Calculated properties

PBEsol on rescaled r²SCAN geometries run on PtAl (space group P213), self-supporting film (orientation (100), thickness 0.73 nm), thickness 6 atomic layers, each face terminated by Al and Pt and cut 0.92 Å above the subsurface Al/Pt layer, ordered F adatoms on the top face only, areal density 4.2 nm⁻² finished: DOS at EF per conductor atom = 0.259 states/(eV atom)
r²SCAN on PBEsol geometries run on elemental tantalum (Ta) (space group Im-3m), randomly distributed Pd_Ta substitutional defects, N_defects/N_sites = 3.0/100 finished: density of states at the Fermi level = 1.1 states/(eV atom)